transition-state theory on RPBE//r2SCAN+rVV10 predicts that the etch step (*O)SiF3 + Cl(g) → *O• + SiClF3(g) (Cl• breaking the last Si-O back bond, from the Si side; once the site has reacted with 2 HF) on α-cristobalite SiO2(101) with an F coverage of 4.9 nm⁻² (lateral cell area of 1.63 nm²) (remark: r2SCAN+rVV10 missed its lab check on barriers; semilocal DFT tends to lower or remove radicals' barriers; without the halogen atom's spin-orbit coupling) has a log10 r (r in s⁻¹ per free site) from the gas phase at 1 Torr, 25 °C of -14.7, a log10 r (r in s⁻¹ per free site) from the gas phase at 1 Torr, 250 °C of -6.6 and a log10 r (r in s⁻¹ per free site) from the gas phase at 1 Torr, 600 °C of -2.3.
transition-state theory on HSE06-D3(BJ)//r2SCAN+rVV10 with a CCSD(T) cluster correction predicts that the etch step (*Si)2(*SiH)Si• + CH2F2(g) → (*Si)2(*SiH)SiF + CH2F(g) (the dangling bond taking F from CH2F2) on H-terminated Si(100)-(2×1) (one H per dimer atom) (periodic slab with a lateral area of 1.18 nm²) (remark: this method missed its lab check on barriers; semilocal DFT tends to lower or remove radicals' barriers) has a log₁₀ of the barrier-crossing rate (s⁻¹ per free site) from the gas phase at 25 °C and 1 Torr of -18.6, a log₁₀ of the barrier-crossing rate (s⁻¹ per free site) from the gas phase at 250 °C and 1 Torr of -9.4, a log₁₀ of the barrier-crossing rate (s⁻¹ per free site) from the gas phase at 600 °C and 1 Torr of -4.2, a log10 of the forward rate constant (s⁻¹) at 25 °C, starting from the adsorbed reactant of -10.7 and a log10 of the forward rate constant (s⁻¹) at 250 °C, starting from the adsorbed reactant of -0.7.
transition-state theory on rev-vdW-DF2//r2SCAN+rVV10 predicts that the reaction Ge-H* + InMe3 → Ge-Me* + InHMe2 (ligand's swap with surface hydrogen) on H-terminated Ge(100)-(2×1) with one H per dimer atom (1.28 nm² slab cell) (remark: not checked against measurements) has a log10 r (r in s⁻¹ per free site), from the gas phase at 1 Torr and 100 °C of -9.6, a log10 r (r in s⁻¹ per free site), from the gas phase at 1 Torr and 200 °C of -7.6, a log10 r (r in s⁻¹ per free site), from the gas phase at 1 Torr and 300 °C of -6.3, a log10 r (r in s⁻¹ per free site), from the gas phase at 1 Torr and 400 °C of -5.3, a base-10 logarithm of the rate constant (s⁻¹) at 100 °C, with the adsorbed state as the initial state of -2.5 and a base-10 logarithm of the rate constant (s⁻¹) at 200 °C, with the adsorbed state as the initial state of 0.6.
transition-state theory on RPBE//r2SCAN+rVV10 gives the reaction N-SiH2(NEt2)* + NH2 → N-SiH2(NH2)* + NEt2 (ligand's substitution by a radical; following N-H* + SiH2(NEt2)2 → N-SiH2(NEt2)* + HNEt2; the grafted Si is bonded to one NH of the surface) on β-Si3N4(0001) surface with 6.0 NH2/nm² and 6.0 NH/nm² (1.50 nm² slab cell) (remark: not checked against measurements) a log10 r (r in s⁻¹ per free site), from the gas phase at 1 Torr and 100 °C of -5.5, a log10 r (r in s⁻¹ per free site), from the gas phase at 1 Torr and 200 °C of -3.9, a log10 r (r in s⁻¹ per free site), from the gas phase at 1 Torr and 300 °C of -2.9 and a log10 r (r in s⁻¹ per free site), from the gas phase at 1 Torr and 400 °C of -2.1.